{"compound": "CSi3", "space_group": "R3m, no. 160", "system": "indium substitutional on silicon (next to 3 C), on 1 of 21 sublattice sites", "method": "PET-OMAD-S (machine-learned potential)", "energy of substitution [eV]": 0.1}
{"compound": "GaTaO4", "space_group": "I4_1/amd, no. 141", "system": "(110) surface, film 9.1 angstroms in thickness", "method": "r²SCAN+D3(BJ)+SOC", "remark": "doubtful: it includes the strain energy of another functional's geometry", "surface energy σ [J/m^2]": 1.3}
{"compound": "Si2GeSn", "space_group": "P3m1", "method": "PBE", "DOS within ~0.2 eV of EF [states/eV per atom]": 0.112}
{"compound": "FeNbO4", "space_group": "Cmmm, no. 65", "system": "(010) surface, film 13.4 angstroms in thickness", "method": "PBEsol", "remark": "not the ground state; doubtful", "DOS within ~0.2 eV of EF [states/eV per atom]": 0.251, "spin polarization near the Fermi level [%]": -25.67}
{"compound": "GaSBr", "space_group": "Pmmn, no. 59", "system": "sheet, 2 layers thick", "method": "PBE+D3(BJ)", "E_vac − E_CBM [eV]": 4.9}
{"compound": "Si5PC2", "space_group": "Cm", "system": "close pair", "method": "PET-OMAD-S (machine-learned potential)", "pair association energy (negative favors association) [eV]": -0.881}
{"compound": "AgPd2AuSn2", "space_group": "P-3m1, no. 164", "system": "(10-10) surface, film 8.0 angstroms in thickness", "method": "PBEsol", "remark": "doubtful: the cells may differ in a second way, such as a distortion that only some of them made, so their differences needn't come from the stated change", "DOS within ~0.2 eV of EF [states/eV per atom]": 0.306}
{"compound": "Ag2CuSn", "space_group": "Pm", "system": "(010) surface, 6.9 Å film", "method": "PBEsol", "remark": "doubtful", "DOS within ~0.2 eV of EF [states/eV per atom]": 0.329}
{"compound": "Si5C", "space_group": "I-4m2, no. 119", "system": "arsenic substitutional on carbon, on 1 of 5 sublattice sites", "method": "LAK", "DOS within ~0.4 eV of EF [states/eV per atom]": 0.116}
{"compound": "Ni3Ga4", "space_group": "C2/m, no. 12", "system": "(110) surface, film 10.9 angstroms in thickness", "method": "PBE", "DOS within ~0.2 eV of EF [states/eV per atom]": 0.514}
{"compound": "In5PAs3Sb", "space_group": "R3m, no. 160", "system": "(11-20) surface, film 4.3 angstroms in thickness", "method": "PBEsol", "ionization energy [eV]": 5.1}
{"compound": "HfZrTiN3", "space_group": "P3m1, no. 156", "system": "carbon substitutional on nitrogen (next to 3 Ti and 3 Zr), on 1 of 12 sublattice sites", "method": "PBEsol", "lattice parameter along the a axis [Å]": 3.146, "cell parameter along the c axis [Å]": 7.645, "average bond length at the dopant site (6 nearest neighbors) [Å]": 2.181, "change in average atomic volume [%]": 0.692}
{"compound": "Ti2NbN3", "space_group": "Immm, no. 71", "system": "(010) surface, film 8.6 angstroms in thickness", "method": "PBE", "avg. NN distance rNN [Å]": 2.089, "vertical distance between the film's topmost and bottommost nuclei [Å]": 6.647, "shortest interatomic distance d_min [Å]": 2.032}
{"compound": "Sn5GeSi6P12", "system": "sheet", "method": "PBE+D3(BJ)", "remark": "doubtful", "E_vac − E_CBM [eV]": 4.2}
{"compound": "SnSi5C6", "space_group": "P31m", "method": "PBE+D3(BJ)", "electron effective mass m* [m_e]": 0.40}
{"compound": "ZnCd3S4", "space_group": "P-43m", "method": "LDA", "D_calc [g/cm^3]": 4.879, "avg. NN distance rNN [Å]": 2.383, "lattice parameter along the a axis [Å]": 5.653, "mean nearest-neighbour (NN) distance of zinc for a coordination number of 4 [Å]": 2.316, "mean nearest-neighbour (NN) distance of cadmium for a coordination number of 4 [Å]": 2.495}
{"compound": "Cs2AuCuO2", "space_group": "C2/m, no. 12", "system": "(010) surface, film 11.6 angstroms in thickness", "method": "r²SCANh", "ionization energy [eV]": 2.7}
{"compound": "K3LiNb4O12", "space_group": "R3m, no. 160", "method": "LDA", "remark": "doubtful: it includes the strain energy of another functional's geometry", "mixing energy relative to LiNbO3 and KNbO3 in the R3c structure [meV per atom]": 33.75}
{"compound": "breithauptite (NiSb)", "space_group": "P6_3/mmc, no. 194", "system": "(10-10) surface, film 13.6 angstroms in thickness", "method": "LDA", "surface energy σ [J/m^2]": 1.1}
{"compound": "MnCoPb", "space_group": "P63/mmc", "method": "PBE", "lattice parameter along the a axis [Å]": 4.488, "cell parameter along the c axis [Å]": 5.573, "D_calc [g/cm^3]": 10.97, "avg. NN distance rNN [Å]": 2.656, "shortest interatomic distance d_min [Å]": 2.591}
{"compound": "HfTi3Si3Ge", "space_group": "Pm, no. 6", "system": "zirconium substitutional on titanium (site 3 of 3), on 1 of 12 sublattice sites", "method": "PBE", "energy of substitution [eV]": -0.3}
{"compound": "K4ZnAs2", "space_group": "R-3m", "system": "neutral As-on-Zn antisite, 28-atom cell", "method": "HSE06@PBE", "remark": "doubtful", "calculated largest Eg near the Fermi energy [eV]": 0.958}
{"compound": "CoCuAl2", "space_group": "Pmn21", "system": "(010) surface, 9.4 Å film", "method": "EAM (force field)", "surface energy σ [J/m^2]": 1.4}
{"compound": "AgAlSeTe", "space_group": "Cc, no. 9", "system": "(010) surface, film 13.2 angstroms in thickness", "method": "HSE06@PBE", "calculated Eg [eV]": 2.3}
{"compound": "BaSrCu4O4", "space_group": "I-4m2, no. 119", "method": "PBE+U", "remark": "doubtful: it includes the strain energy of another functional's geometry", "mixing energy relative to SrCu2O2 and BaCu2O2 in the I41/amd structure [meV per atom]": 8.724}
{"compound": "Cd2ZnTe3", "space_group": "I-4m2, no. 119", "system": "(100) surface, film 9.1 angstroms in thickness", "method": "bond-order (force field)", "surface energy σ [J/m^2]": 0.6}
{"compound": "Zr2CS MAX phase", "space_group": "P6_3/mmc, no. 194", "system": "titanium substitutional on zirconium, on 1 of 16 sublattice sites", "method": "PBEsol", "energy of substitution [eV]": 0.5}
{"compound": "In5AlP5As", "space_group": "P3m1, no. 156", "system": "gallium substitutional on aluminum, on 1 of 4 sublattice sites", "method": "r2SCAN", "energy of substitution [eV]": 0.5}
{"compound": "Fe", "space_group": "Fm-3m, no. 225", "system": "(001) surface, film 6.8 angstroms in thickness", "method": "PBEsol", "remark": "doubtful", "avg. NN distance rNN [Å]": 2.309, "vertical distance between the film's topmost and bottommost nuclei [Å]": 4.920, "shortest interatomic distance d_min [Å]": 2.309}
{"compound": "Hf2Si3C5", "space_group": "P3m1, no. 156", "system": "phosphorus substitutional on carbon (site 5 of 5), on 1 of 15 sublattice sites", "method": "PBEsol", "remark": "doubtful: the moment doesn't fit the electron count, so bands are partly filled on this k-mesh", "M_tot per cell [μ_B]": 0.682, "largest atomic spin magnetic moment [μ_B]": 0.051}
{"compound": "W2MoGe2Si4", "space_group": "Fmm2", "method": "PET-OMAD-S (machine-learned potential)", "ΔHf [eV/atom]": -0.3}
{"compound": "PbSiCTe", "system": "sheet", "method": "PW91", "remark": "doubtful", "ionization energy [eV]": 4.0}